Calculated properties

## clean TiN(100) vs. amorphous Si3N4 (4.3 NH2/nm², 4.3 NH/nm²), initial uptake of RuO4 after the inhibitor trichloro(propyl)silane (100 Pa; a layer with a one-molecule gap in each cell wherever it stays), 10 Pa precursor partial pressure
transition-state theory on rev-vdW-DF2//r²SCAN+rVV10 (no better than guessing on published processes) results
remark: this method missed its lab check on sticking probabilities; first steps on ideal surfaces, not a film's selectivity; one patch of a glass that a learned potential made; the slab has a lower form; this approach missed its lab check on selectivity; uptake on Si3N4 is rough; uptake on TiN(100) may be too high
log₁₀(r(TiN(100))/r(Si3N4)), T = 150 °C: 12.4
log₁₀(r(TiN(100))/r(Si3N4)), T = 250 °C: 11.2